First-principles data

At the LAK on r2SCAN geometries level, a Zn atom (bonded to 4 O at 1.92 to 2.09 Å) in low-density amorphous InGaZnO₄ (5.24 g/cm³) (no defects, quench #3) (remark: such values missed their lab check; a learned potential made the glass) shows a ⁶⁷Zn quadrupole coupling constant (C_Q) of -21.1 MHz.